Calculated properties

Task: estimate the RPBE//rev-vdW-DF2 result for CH$_{3}$C(CH$_{2}$)(CH$_{3}$)N* dissociation to CH$_{3}$C(CH$_{2}$)CH$_{3}$* + N* at the (110) surface of molybdenum.
Answer: energy barrier for the surface reaction from the adsorbed initial state 0.68 eV

Task: estimate the r2SCAN+rVV10//rev-vdW-DF2 result for the reaction tmm* → CH2C(CH)CH2* + H* on Ru(10-15) (tmm: trimethylenemethane) (remark: the same calculation in rev-vdW-DF2 missed its lab check).
Answer: energy barrier for the surface reaction from the adsorbed initial state 0.61 eV